Within GGA-PBEsol, Co9Ta2Ti (space group R3m, rhombohedral) is found to have a calculated band gap of 0.00 eV. Cu3S3TaTe (space group R3m, rhombohedral) (uniaxial strain ε = -2% along [1-100]) was studied in rev-vdW-DF2, where its calculated band gap equals 1.56 eV. CoMnMoTi (space group P4mm, tetragonal) was studied in GGA-PBEsol, where its calculated band gap equals 0.00 eV. Within rSCAN, HgSe2 (space group Fm-3m, cubic) is found to have a calculated band gap of 0.00 eV. Ge4HfV6Zr (space group Amm2, orthorhombic) (same cell size and shape as HfZrTi6Ge4) was studied in HSE06 hybrid DFT, where its calculated band gap equals 0.00 eV. Cl2ILi (space group P6_3/mmc, hexagonal) was studied in HSE12, where its calculated band gap equals 2.45 eV. Within HSE06 hybrid DFT, SrAl2HfO6 (space group R32) is found to have a calculated band gap of 5.30 eV. C6H6N4O2 (space group P-1, triclinic) (at 4 gigapascals) was studied in rVV10, where its calculated band gap equals 2.19 eV. HfN4VZr2 (space group C2, monoclinic) was studied in PBEsol+DMFT, where its calculated band gap equals 0.00 eV. Within SCAN+rVV10, As2O3 (space group R3m) (-3% uniaxial strain along [1-100], other dimensions held) is found to have a calculated band gap of 3.35 eV. As measured, unstrained As2O3 (phase not stated) has a band gap of 4.0 eV (approximate value). Within HISS, Cu3Ti2 (space group I4/mmm, tetragonal) (under biaxial strain of -0.5% in the (001) plane) is found to have a calculated band gap of 0.00 eV. Within GGA-PBEsol, Mo2FeB2 (space group P4/mbm) (+2.4% biaxial strain in the (110) plane) is found to have a calculated band gap of 0.00 eV.